crystal & symmetry & case & theory & O vacancy migration barrier for 3D diffusion (machine-learning potential) [eV] \\
\hline
pyrochlore gadolinium stannate & - & ion: O, by: vacancy, directions: 3 & a learned potential (on structures that it relaxed and DFT didn't) & 0.82 \\
cubic BaSnO3 & Pm-3m & ion: O, by: vacancy, directions: 3 & a learned potential (on structures that it relaxed and DFT didn't) & 0.93 \\